Q: What does HSE06-D3(BJ)//r²SCAN+rVV10 give for the reaction C2H4(g) → C2H4* (addition to dangling bonds; one C atom bonds to each site) at the two atoms of one dimer (bare Ge and bare Ge) on clean Si(001)-2×1 (2.36 nm² cell) (remark: not checked against measurements)?
A: The binding energy before reaction (negative if bound) is -0.84 eV and the reaction energy with the separated reactants as the zero of energy, to the product is -1.47 eV.